When Zr3PbO8 in C222 is calculated with DFT (PBEsol) (remark: doubtful), the hole mass (harmonic mean over directions) is 3.152 m_e.

When Sr2Ca2Zn2Bi3As in Cm is calculated with DFT (r2SCAN), the hole mass (harmonic mean over directions) is 0.120 m_e, the highest zone-centre vibration of the computed cell is 233.9 cm⁻¹ and the energy of mixing from SrCaZnAs2 and SrCaZnBi2 in the Cmc21 structure is 8.512 meV/atom.

We ran vdW-DF3-opt1 on Na2Be2AsP in C2/m and found that its hole mass (harmonic mean over directions) is 0.372 m_e and its energy of mixing from NaBeP and NaBeAs in the P63/mmc structure is 2.803 meV/atom.

When BaSiF6 in R-3 is calculated with DFT (r2SCAN) (remark: doubtful), the hole mass (harmonic mean over directions) is 3.185 m_e.

We ran DFT (PBEsol) on Hg₂Zn₃S₄Se in Imm2 and found that its hole mass (harmonic mean over directions) is 0.178 m_e, its shear modulus (Hill average) is 23.96 GPa, its Young's modulus (Hill average) is 64.36 GPa, its Poisson's ratio (Hill average) is 0.343 and its longitudinal speed of sound in a polycrystal is 4.072 km/s.

When YAgSSe in Cmm2 is calculated with MGGAC, the hole mass (harmonic mean over directions) is 0.631 m_e.

We ran r2SCAN+D3(BJ)-ATM on CsAg2ScP2O8 in P-3m1 and found that its hole mass (harmonic mean over directions) is 4.074 m_e.

We ran DFT (r2SCAN) on BeZn5S4Te2 in P3m1 and found that its hole mass (harmonic mean over directions) is 0.350 m_e.

When Na₂ThCl₆ in P3̄1m is calculated with HSE06+D3(BJ), the hole mass (harmonic mean over directions) is 1.415 m_e, the shear modulus (Hill average) is 7.37 GPa, the Young's modulus (Hill average) is 18.94 GPa, the elastic constant C11 is 33.01 GPa, the elastic constant C12 is 11.30 GPa and the elastic constant C13 is 6.82 GPa.

We ran DFT (r2SCAN) on NaMgCuF₆ in P312 (remark: doubtful) and found that its hole mass (harmonic mean over directions) is 6.667 m_e.

When CsTlO₂ in R3̄m is calculated with DFT (PBEsol) (remark: doubtful), the hole mass (harmonic mean over directions) is 1.371 m_e.

We ran DFT (r2SCAN) on MgHgO₂ in C2/c (remark: doubtful) and found that its hole mass (harmonic mean over directions) is 1.099 m_e.

When Ca₃SbCl₃ in Pm3̄m is calculated with WC, the hole mass (harmonic mean over directions) is 0.342 m_e.

When SrMgO₄ in C2 is calculated with AM05, the hole mass (harmonic mean over directions) is 1.826 m_e.

When Ba4OSe3 in R-3m is calculated with DFT (r2SCAN), the hole mass (harmonic mean over directions) is 0.594 m_e.

When NaK₂I₃ in P3̄m1 is calculated with DFT (PBEsol), the hole mass (harmonic mean over directions) is 0.961 m_e, the shear modulus (Hill average) is 6.79 GPa, the Young's modulus (Hill average) is 17.47 GPa, the elastic constant C11 is 21.34 GPa and the elastic constant C12 is 8.16 GPa.

When SnSi3Ge2N8 in Pm is calculated with DFT (PBEsol) (remark: doubtful), the hole mass (harmonic mean over directions) is 1.558 m_e.

We ran mTASK on InBiTe2 in R3m and found that its hole mass (harmonic mean over directions) is 0.146 m_e.

When SbAs₃N₄O₄ in P1 is calculated with DFT (r2SCAN) (remark: doubtful), the hole mass (harmonic mean over directions) is 2.270 m_e.

We ran DFT (r2SCAN) on Al₂STeSe in Cc (remark: doubtful) and found that its hole mass (harmonic mean over directions) is 1.395 m_e.

When CsLaTe₂ in R3m is calculated with SCAN, the hole mass (harmonic mean over directions) is 0.635 m_e.

When Li2InGaO4 in I-4 is calculated with r2SCAN+D3(BJ)-ATM, the hole mass (harmonic mean over directions) is 1.048 m_e.

When LaSb2O4Br in P4/mmm is calculated with DFT (r2SCAN), the hole mass (harmonic mean over directions) is 0.805 m_e.

We ran r2SCAN+rVV10 on TlInCd2F4Cl2 in I4mm and found that its hole mass (harmonic mean over directions) is 0.824 m_e, its shear modulus (Hill average) is 12.23 GPa, its Young's modulus (Hill average) is 33.82 GPa, its highest zone-centre vibration of the computed cell is 426.7 cm⁻¹, its Poisson's ratio (Hill average) is 0.383 and its longitudinal speed of sound in a polycrystal is 3.419 km/s.